Simulation summary

1. Ti2Co, (001) film, about 10 Å thick ({100} on the underlying cubic axes), with V for the outermost Ti: WC net moment 0.00 μB per atom
2. MnIr2Ni6 in P-1, (100) surface, 8.6 Å film: r²SCAN (remark: not the ground state) net moment 1.17 μB per atom
3. Ba$_2$UCoO$_6$ in Fm$\bar{3}$m: HSE06 net moment 0.30 μB per atom
4. NdB3O6 in C2/c, (100) surface, 7.9 Å film: BEEF-vdW net moment 0.30 μB per atom
5. TiMn2Sb in Fm-3m, (110) surface, 4.2 Å film: PBEsol (remark: doubtful) net moment 0.78 μB per atom
6. (100) HfCo$_4$As$_2$ surface in P4$_2$/mnm, 3.5-Å-thick slab: PBEsol net moment 0.84 μB per atom
7. (110) BaRu$_2$O$_8$ surface in C2/m, 14.1-Å-thick slab: HSE06 net moment 0.18 μB per atom
8. (11$\bar{2}$0) KGdS$_2$ surface in R$\bar{3}$m, 8.1-Å-thick slab: HISS net moment 1.75 μB per atom
9. (110) FePd$_2$Au surface in P4/mmm, 3.9-Å-thick slab: PBEsol net moment 1.00 μB per atom
10. (10$\bar{1}$0) Ti$_2$CuAl$_3$ surface in P6$_3$/mmc, 13.3-Å-thick slab: PBEsol net moment 0.15 μB per atom
11. DyTiGe, film with its surfaces parallel to the (001) planes, thickness of about 8 Å, with substitution of the outermost Dy by Sc: PBEsol net moment 0.05 μB per atom
12. CuPbF$_6$ in R$\bar{3}$: PBEsol net moment 0.12 μB per atom
13. RuIrCo$_3$, film with its surfaces parallel to the (010) planes, ~7 Å thick, indexed on the ordered crystal's axes, outermost Co replaced by Ni: HSE06 net moment 1.47 μB per atom
14. (11$\bar{2}$0) CeAgGe surface in P6$_3$mc, 6.7-Å-thick slab: PBEsol net moment 0.27 μB per atom
15. (10$\bar{1}$0) CoSnF$_6$ surface in R$\bar{3}$, 6.0-Å-thick slab: HSE06 net moment 0.38 μB per atom
16. (110) Sc$_4$FeAl$_3$ surface in P4/mmm, 9.1-Å-thick slab: HSE06 net moment 0.18 μB per atom